Compound, Symmetry, System, Functional, Remark, Result
h-BN, "P6_3/mmc, no. 194", "beryllium at the boron position adjacent to beryllium at the boron position, at the measured lattice, charge -1, spin 1/2, about C2 symmetry, nucleus: N with 3 B at 1.43 to 1.47 Å, 2.44 Å from the atom with the most spin, mean of 2 alike", r2SCAN on HSE06 geometries, "the sign means little, as η is near 1", quadrupole coupling eQVzz/h of ¹⁴N -0.44 MHz
wurtzite AlN, P63mc, "Be on Al's site next to a vacancy of N, charge -1, spin 1/2, about Cs symmetry, nucleus: N with 4 Al at 1.86 to 1.94 Å, 4.78 Å from the atom with the most spin, mean of 2 alike", hybrid DFT (HSE06), "the sign means little, as η is near 1", quadrupole coupling eQVzz/h of ¹⁴N 0.20 MHz; field-gradient asymmetry η 0.98
wurtzite GaN, "P6_3mc, no. 186", "strontium at the gallium position, charge 0, spin 1/2, about Cs symmetry, nucleus: N with 4 Ga at 1.92 to 1.96 Å, 2.82 Å from the atom with the most spin, mean of 2 alike", r2SCAN on HSE06 geometries, -, quadrupole coupling eQVzz/h of ¹⁴N 0.20 MHz; net spin on the atom (in its Voronoi cell) 0.056 electrons
sinoite (Si2N2O), -, "aluminum at the silicon position adjacent to an oxygen antisite on the nitrogen site, charge +1, spin 1/2, about C1 symmetry, nucleus: N with 2 Si at 1.70 to 1.71 Å and 1 Al at 1.78 Å, 2.87 Å from the atom with the most spin", r2SCAN on HSE06 geometries, -, quadrupole coupling eQVzz/h of ¹⁴N -1.14 MHz; net spin on the atom (in its Voronoi cell) 0.076 electrons